Simulation summary

compound, space group, case, theory, remark, result
the aqueous equilibrium [Rh(H2O)6]³⁺ + C6H5N3 ⇌ [Rh(C6H5N3)(H2O)5]³⁺ + H2O, -, "ligand, in any protonation state: benzotriazole", ωB97M-V/C-PCM//B3LYP-D4 with no outer waters, the same calculation in ωB97M-V/SMD missed its lab check, log10 of the complex formation constant at 25 °C 9.9
"Ge(100)-(2×1), with one H on each dimer atom", -, "etch step F2(g) → F (on a further Ge) + F (on the site's neighbour H), with the surface's Ge-H (the named bond) parted, which frees HF (the first reaction of F2 near the Ge-H end group's bond of (*Ge)2(*GeH)GeH), 1.28 nm² cell", r2SCAN+rVV10, this method missed its lab check on barriers; another bond may react more easily; no saddle was found, energy barrier measured from the path's initial state 0.00 eV
"β-Si3N4(0001) (NH2: 6.0 nm⁻², NH: 6.0 nm⁻²)", -, "band of the scissor of NH2 bonded to Si (one mode per cell) at the reacting site after the step N-Hf(NH2)(NMe2)2* + NH3 → N-Hf(NH2)2(NMe2)* + HNMe2 (earlier: Hf(NMe2)4 binds at N-H and loses NMe2 as HNMe2, then NH3 replaces the grafted group's NMe2 with NH2, releasing HNMe2), lateral cell size 1.5 nm²", r2SCAN+rVV10, such values missed their lab check in r2SCAN+rVV10; the product may have lower forms, vibrational frequency in the harmonic approximation 1546 1/cm; ν̃_harm with H replaced by ²H 1154 1/cm
BN (boron nitride), "F-43m, no. 216", potassium replacing boron, DFT-HSE06, -, most positive thermodynamically stable charge state 2 e; lowest charge state that is stable -2 e